Simulation summary

Within r2SCAN, Sn2GeSiO8 in I-4 (keeping the Ti2GeSiO8 lattice) is found to have a theoretical band gap of 3.47 eV. Within HSE06, Ca3Sn2O7 in I4/mmm (on the lattice of Ca3V2O7) is found to have a theoretical Eg^dir of 6.704 eV. Within HSE06, SrB2PtO6 in R-3 is found to have an absorption edge at α = 10 μm⁻¹ of 4.329 eV, an optical reflectivity at a wavelength of 589 nm of 11.41 %, a real part of the complex refractive index at 589 nm of 2.020, an optical extinction coefficient at a wavelength of 589 nm of 0.000, a real part of the complex refractive index at 193 nm of 1.861 and an optical extinction coefficient at a wavelength of 193 nm of 1.083. SbAl7As8 in Pmm2 was studied in GFN1-xTB (tight binding), where its lowest zone-centre optic mode frequency (negative when imaginary) equals -49.85 cm-1.